gas-phase dissociative electron attachment e⁻ + OSiMe3 → Si(O)Me2⁻ + CH3, parent molecule: trimethylsiloxyl radical by r²SCAN-D4//ωB97X-D3(BJ) (remark: not checked against measurements) => thermochemical threshold at 0 K 0.58 eV